Calculated properties

At the r2SCAN+rVV10 level, Ca2La2Sb2N (I4/mmm) shows a mean imaginary part of the interband dielectric function from 800 to 2500 nm of 3.3.

According to DFT (r2SCAN), tetragonal BaAg2As2 (I4/mmm) has a mean imaginary part of the interband dielectric function from 800 to 2500 nm of 15.

According to DFT (r2SCAN), orthorhombic Y3Ir2Ga9 (Immm) has a mean imaginary part of the interband dielectric function from 800 to 2500 nm of 28.

According to DFT (r2SCAN), hexagonal TaPt3 (P63/mmc) has a mean imaginary part of the interband dielectric function from 800 to 2500 nm of 26.

At the r2SCAN+rVV10 level, orthorhombic Hf2GaTe (Cmcm) shows a mean imaginary part of the interband dielectric function from 800 to 2500 nm of 19.

According to DFT (r2SCAN), orthorhombic Ca2Ag2Sn3 (Cmcm) has a mean imaginary part of the interband dielectric function from 800 to 2500 nm of 14.

At the DFT (r2SCAN) level, tetragonal Sc2CrRh5B2 (P4/mbm) shows a mean imaginary part of the interband dielectric function from 800 to 2500 nm of 42.

According to DFT (r2SCAN), tetragonal MgZn2Al2 (I4/mmm) has a mean imaginary part of the interband dielectric function from 800 to 2500 nm of 13.

At the DFT (r2SCAN) level, tetragonal BaIr2In2 (I4/mmm) shows a mean imaginary part of the interband dielectric function from 800 to 2500 nm of 22.

At the DFT (r2SCAN) level, monoclinic Cu3Au4 (C2/m) shows a mean imaginary part of the interband dielectric function from 800 to 2500 nm of 13.

At the DFT (r2SCAN) level, rhombohedral Sc4MgIr2Ga (R-3m) shows a mean imaginary part of the interband dielectric function from 800 to 2500 nm of 32.

At the DFT (r2SCAN) level, tetragonal HfZrZn2 (P4/mmm) shows a mean imaginary part of the interband dielectric function from 800 to 2500 nm of 33.

At the DFT (r2SCAN) level, La2Rh5ZnB2 (P4/mbm) shows a mean imaginary part of the interband dielectric function from 800 to 2500 nm of 31.

According to r2SCAN+rVV10, monoclinic NaTa2Te4 (C2/m) has a mean imaginary part of the interband dielectric function from 800 to 2500 nm of 11.

According to r2SCAN+rVV10, monoclinic Mg3GaBi2 (C2/m) has a mean imaginary part of the interband dielectric function from 800 to 2500 nm of 29.

At the DFT (r2SCAN) level, Ca2Pt2Sb (C2/c) shows a mean imaginary part of the interband dielectric function from 800 to 2500 nm of 18.